{"compound": "NbNiAs", "system": "(100) film, about 9 Å thick, with Ge for the outermost As", "method": "r2SCAN meta-GGA", "calculated band gap [eV]": 0.00}
{"compound": "Ba2NiTe4O10Cl2", "space_group": "P-1", "method": "PBEsol+DMFT", "largest lasting moment of a d shell in the paramagnet [μB]": 1.869, "largest instantaneous moment of a d shell [μB]": 1.905}
{"compound": "orthorhombic HfWSi", "space_group": "No. 62", "system": "nickel incorporated on the silicon sublattice, 1 in 8", "method": "DFT-LDA", "density of states within about 0.4 eV of the Fermi level [states/eV per atom]": 0.401}
{"compound": "RhGaSe3", "system": "tin incorporated on the gallium sublattice in a sheet, 1 in 4", "method": "EV93", "remark": "doubtful", "net spin moment of the cell [μB]": 0.333, "largest spin moment on one atom [μB]": 0.066}
{"compound": "ZrPt2S6", "space_group": "C2/m", "system": "sheet, 1 layer", "method": "HSE06+D3", "mean distance to the nearest neighbour [Å]": 2.399, "height between the outermost atoms [Å]": 2.975, "lattice constant a [Å]": 3.562, "lattice constant b [Å]": 17.78}
{"compound": "(0 1 0) orthorhombic Mg5SSe4 surface", "space_group": "No. 71", "system": "5.4 Å film", "method": "rVV10", "remark": "doubtful: it includes the strain energy of another functional's geometry", "surface energy [J/m2]": 0.43}
{"compound": "(1 0 0) tetragonal Ta3Al2 surface", "space_group": "No. 127", "system": "10.4 Å film", "method": "r2SCAN meta-GGA", "density of states within about 0.2 eV of the Fermi level [states/eV per atom]": 0.649}
{"compound": "monoclinic Mg2CdO3", "space_group": "No. 10", "method": "HSE06 hybrid DFT", "formation energy [eV/atom]": -2.14}
{"compound": "TaSnSe2", "space_group": "P-6m2", "method": "HSE06 hybrid DFT", "remark": "doubtful: it includes the strain energy of another functional's geometry", "formation energy [eV/atom]": -0.70}
{"compound": "TaVRuAl", "space_group": "F-43m", "method": "PBEsol+SOC", "density of states within about 0.2 eV of the Fermi level [states/eV per atom]": 0.360, "largest spin moment on one atom [μB]": 2.082, "largest orbital moment on one atom, in size [μB]": 0.052}
{"compound": "Co3Ni", "space_group": "Pm-3m", "system": "(111) surface, 8.0 Å film", "method": "DFT-LDA", "remark": "doubtful: it includes the strain energy of another functional's geometry", "surface energy [J/m2]": 3.02}
{"compound": "monoclinic Nb2Ti3C5", "space_group": "No. 12", "method": "DFT-LDA", "density of states within about 0.4 eV of the Fermi level [states/eV per atom]": 0.295}
{"compound": "rhombohedral Rb2InBiBr6", "space_group": "No. 146", "system": "strontium incorporated on the rubidium sublattice (site 1 of 2), 1 in 6", "method": "r2SCAN meta-GGA", "mean distance from the doped site to its 6 nearest neighbours [Å]": 3.111, "change in volume per atom [%]": -0.561}
{"compound": "(0001) rhombohedral Ir3Rh3Pt surface", "space_group": "No. 148", "system": "8.8 Å film", "method": "BEEF-vdW", "density of states within about 0.2 eV of the Fermi level [states/eV per atom]": 1.354}
{"compound": "orthorhombic SrCa2Au", "space_group": "No. 62", "method": "PET-MAD-S 1.6 (machine-learned potential)", "lowest optical phonon at the zone centre (negative if imaginary) [cm⁻¹]": 12.85}
{"compound": "rhombohedral Zr6ON3", "space_group": "No. 146", "method": "DFT (PBEsol)", "volume [Å³/atom]": 14.1}
{"compound": "tetragonal Hf5CdSi4", "space_group": "No. 83", "system": "middle pair", "method": "SCAN+rVV10", "remark": "doubtful: it includes the strain energy of another functional's geometry", "interaction energy of the pair (negative for attraction) [eV]": -0.151}
{"compound": "Ag5Al", "space_group": "Cmmm", "system": "(010) surface, 12.1 Å film", "method": "r2SCAN meta-GGA", "remark": "doubtful", "density of states within about 0.2 eV of the Fermi level [states/eV per atom]": 0.277}
{"compound": "NpSe3", "space_group": "P21/m", "method": "rVV10", "mean spacing of the layers [Å]": 9.377}
{"compound": "TaMo5Ir6", "space_group": "Pmm2", "method": "r2SCAN meta-GGA", "density [g/cm³]": 16.75, "mean distance to the nearest neighbour [Å]": 2.716, "lattice constant a [Å]": 2.776, "lattice constant b [Å]": 13.47, "lattice constant c [Å]": 4.812, "mean distance from Mo to its 12 nearest neighbours [Å]": 2.764}
{"compound": "W2SeTe3", "space_group": "Cm", "system": "sheet, 2 layers", "method": "HSEsol", "calculated band gap [eV]": 1.30}
{"compound": "tetragonal WMoCr", "space_group": "No. 129", "method": "DFT (PBEsol)", "bulk modulus [GPa]": 289}
{"compound": "tetragonal TiPd4Au3", "space_group": "No. 139", "method": "HSE06 hybrid DFT", "density of states within about 0.4 eV of the Fermi level [states/eV per atom]": 0.387}
{"compound": "Tl2TiCl2Br4", "space_group": "C2/m", "method": "HISS+SOC", "calculated smallest direct gap [eV]": 3.135, "hole mass (harmonic mean over directions) [m_e]": 0.855}